First-principles data

Task: estimate the r²SCAN result for the ordered In0.75Ga0.25Te0.5Se0.5(1 0 0) surface (space group C2) (8.1 Å film) (remark: doubtful: the cells may differ in a second way, such as a distortion that only some of them made, so their differences needn't come from the stated change).
Answer: calculated energy gap 0.72 eV

Task: estimate the LDA result for W2MoGe6 (space group C222).
Answer: calculated energy gap 0.00 eV

Experiment gives PdSi (B31, Pnma) a band gap of 0 eV (a metal, no gap).
Q: What does PW91 give for PdSi (space group P2_13)?
A: The calculated energy gap is 0.00 eV.

Q: What does HSE06@PBE give for the Ge5Si(11-20) surface (space group P3m1) (4.0 Å film, hydrogen-capped)?
A: The calculated energy gap is 2.53 eV.

Task: estimate the MS2 result for the AlSc2N3(10-10) surface (space group P-3m1) (13.4 Å film).
Answer: calculated energy gap 1.02 eV

Experimentally, bulk ZnO (adamantine, P63mc) has a band gap of 3.3 eV (300 K).
Task: estimate the GGA-PBEsol result for the body-centered tetragonal ZnO(1 1 0) surface (9.8 Å film).
Answer: calculated energy gap 1.12 eV

Task: estimate the GGA-PBE result for the ZrHfCN(0 1 0) surface (space group P2_1/m) (4.9 Å film).
Answer: calculated energy gap 0.00 eV

Task: estimate the revPBE+D3 result for ZnNa2SiO4 (space group Pc).
Answer: calculated energy gap 3.54 eV